First-principles data

MnNiO6Y2 (space group P-6m2) by r²SCAN (remark: doubtful: it includes the strain energy of another functional's geometry) -> formation energy -2.73 eV/atom
TiSnSe4 (space group P3m1), +2.25% uniaxial strain along [0001], other dimensions held by PBE+D3(BJ) -> lowest optical phonon at the zone centre (negative if imaginary) 19.38 cm⁻¹
MoV3Se8 (space group C2/m), -0.8% biaxial strain in the (001) plane by PBEsol -> magnetic moment 0.27 μB/atom
MgZnO2 (space group Pmma), -1% biaxial strain in the (100) plane by PBE+D3(BJ) -> lattice constant a 4.357 Å, lattice constant b 3.455 Å, lattice constant c 5.946 Å, density 4.515 g/cm³, mean distance to the nearest neighbour 1.980 Å, shortest distance from O to its first shell of neighbours 1.972 Å